Calculated properties

[r2SCAN+rVV10] CrSnS3 (space group P21/m, monoclinic): n(Cr 3d) per atom summed over filled states = 4.7, DOS-weighted average of E − E_F over occupied Cr 3d states = -2.83 eV, n(Sn 5s) per atom summed over filled states = 1.5, DOS-weighted average of E − E_F over occupied Sn 5s states = -7.08 eV, n(Sn 5p) per atom summed over filled states = 1.9, n(S 3p) per atom summed over filled states = 4.6
[r²SCAN] V4SbS8 (space group F-43m, cubic): n(V 3d) per atom summed over filled states = 3.7, DOS-weighted average of E − E_F over occupied V 3d states = -2.32 eV, n(Sb 5s) per atom summed over filled states = 1.7, DOS-weighted average of E − E_F over occupied Sb 5s states = -9.66 eV, n(Sb 5p) per atom summed over filled states = 2.4, n(S 3p) per atom summed over filled states = 4.6
[r2SCAN+rVV10] C26H32Cl4N4O2Pt (space group P-1, triclinic): n(N 2p) per atom summed over filled states = 3.3, band center ε_2p − E_VBM of occupied N states = -5.11 eV, n(H 1s) per atom summed over filled states = 0.7, band center ε_1s − E_VBM of occupied H states = -4.84 eV, n(Pt 5d) per atom summed over filled states = 7.9, band center ε_5d − E_VBM of occupied Pt states = -4.27 eV
[r²SCAN] Sm11Ni4In9 (space group Cmmm, orthorhombic): n(Sm 5d) per atom summed over filled states = 2.2, DOS-weighted average of E − E_F over occupied Sm 5d states = -1.95 eV, n(Ni 3d) per atom summed over filled states = 8.9, DOS-weighted average of E − E_F over occupied Ni 3d states = -1.88 eV, n(In 5s) per atom summed over filled states = 1.1, DOS-weighted average of E − E_F over occupied In 5s states = -5.75 eV
[r²SCAN] FeCm4OS6 (space group P63mc, hexagonal): n(Fe 3d) per atom summed over filled states = 6.4, band center ε_3d − E_VBM of occupied Fe states = -3.11 eV, per-atom curium 6d orbital population (occupied states) = 1.4, centre of the filled Cm 6d band with respect to the valence band maximum = -3.36 eV, per-atom curium 5f orbital population (occupied states) = 7.1, centre of the filled Cm 5f band with respect to the valence band maximum = -2.89 eV
[r²SCAN] CmAuAl4Ge2 (space group R-3m, rhombohedral): n(Al 3p) per atom summed over filled states = 2.0, DOS-weighted average of E − E_F over occupied Al 3p states = -4.51 eV, n(Ge 4s) per atom summed over filled states = 1.2, DOS-weighted average of E − E_F over occupied Ge 4s states = -9.36 eV, n(Ge 4p) per atom summed over filled states = 3.1, DOS-weighted average of E − E_F over occupied Ge 4p states = -3.38 eV
[r2SCAN+rVV10] ZnInGaTe2Se2 (space group C2, monoclinic): n(Zn 3d) per atom summed over filled states = 10, band center ε_3d − E_VBM of occupied Zn states = -6.80 eV, n(In 5s) per atom summed over filled states = 1.1, band center ε_5s − E_VBM of occupied In states = -6.02 eV, n(In 5p) per atom summed over filled states = 1.7, n(Ga 4s) per atom summed over filled states = 1.1
[r²SCAN] Sr2ZnMoO6 (space group C2/m, monoclinic): n(Zn 3d) per atom summed over filled states = 9.9, band center ε_3d − E_VBM of occupied Zn states = -4.16 eV, n(Mo 4d) per atom summed over filled states = 3.4, band center ε_4d − E_VBM of occupied Mo states = -4.41 eV, n(O 2p) per atom summed over filled states = 5.1, band center ε_2p − E_VBM of occupied O states = -2.27 eV